Simulation summary

| Crystal | Space group | System | Functional | Result |
|---|---|---|---|---|
| CaIr2BP | #107 | - | HSE06 | near-Fermi-level density of states (DOS, window half-width ≈ 0.2 eV) 0.193 states/eV per atom |
| Co2HfSi2 | #139 | (100)-plane biaxial strain: +3% | r2SCAN-L | near-Fermi-level density of states (DOS, window half-width ≈ 0.2 eV) 0.479 states/eV per atom; strain energy 23.50 meV/atom; average in-plane stress (tensile positive) 9.433 GPa |
| InGa3N3As | Cm | +3% biaxial strain in the (010) plane, other dimensions held | r2SCAN | near-Fermi-level density of states (DOS, window half-width ≈ 0.2 eV) 0.071 states/eV per atom; strain energy 24.54 meV/atom; average in-plane stress (tensile positive) 8.256 GPa |
| Ga4N3As | #156 | - | BEEF-vdW | near-Fermi-level density of states (DOS, window half-width ≈ 0.2 eV) 0.126 states/eV per atom |
| L12 NbRu3 | Pm-3m | - | r2SCAN | near-Fermi-level density of states (DOS, window half-width ≈ 0.2 eV) 1.032 states/eV per atom; mean Fermi speed 5.146 10⁵ m/s |
| HfNb2Ru3 | P4/mmm | - | HSE06 | near-Fermi-level density of states (DOS, window half-width ≈ 0.2 eV) 0.697 states/eV per atom |
| AuIn | #11 | - | PBEsol | near-Fermi-level density of states (DOS, window half-width ≈ 0.2 eV) 0.286 states/eV per atom; mean Fermi speed 11.25 10⁵ m/s; isotropically averaged Drude plasma energy 7.639 eV; orientationally averaged ρλ figure of merit 10.76 10⁻¹⁶ Ω m² |
| Ca3PdAs4 | Immm | on the lattice of Sr3PdAs4 | LDA | near-Fermi-level density of states (DOS, window half-width ≈ 0.2 eV) 0.354 states/eV per atom |
| hexagonal Sb2Te | #164 | - | r2SCAN+D4 | near-Fermi-level density of states (DOS, window half-width ≈ 0.2 eV) 0.072 states/eV per atom |
| Hf3TaC2N2 | #123 | lattice fixed to that of Hf3ZrC2N2 | HSE06 | near-Fermi-level density of states (DOS, window half-width ≈ 0.2 eV) 0.246 states/eV per atom |
| Ta4Ni3 | #191 | - | HSEsol+SOC | near-Fermi-level density of states (DOS, window half-width ≈ 0.2 eV) 0.622 states/eV per atom |
| Zr2O | #58 | - | PBEsol | near-Fermi-level density of states (DOS, window half-width ≈ 0.2 eV) 0.472 states/eV per atom; isotropically averaged Drude plasma energy 3.197 eV; orientationally averaged ρλ figure of merit 18.68 10⁻¹⁶ Ω m² |